{"compound": "Ni6PtPd", "space_group": "Fm-3m", "method": "DFT-PBEsol", "density [g/cm³]": 11.71, "mean distance to the nearest neighbour [Å]": 2.540, "lattice constant a [Å]": 7.184, "mean distance from the Ni site to its 12 nearest neighbours [Å]": 2.540}
{"compound": "In3Al3As4P2", "space_group": "Cm", "system": "at 2 GPa", "method": "DFT (r2SCAN)", "longest distance from In to its first shell of neighbours [Å]": 2.649, "change in volume [%]": -2.663}
{"compound": "tetragonal Li4Rb3KTe4", "space_group": "I4mm, no. 107", "system": "biaxial ε_∥ = -0.5%, (001) plane", "method": "hybrid DFT (HSE06)", "theoretical smallest direct gap [eV]": 3.142, "energy relative to the unstrained cell [meV/atom]": 0.180, "mean in-plane stress, positive in tension [GPa]": -0.181}
{"compound": "monoclinic ordered SnS1.5Se0.5", "space_group": "C2/m, no. 12", "method": "rev-vdW-DF2", "remark": "doubtful", "mean electron mass [m_e]": 0.36}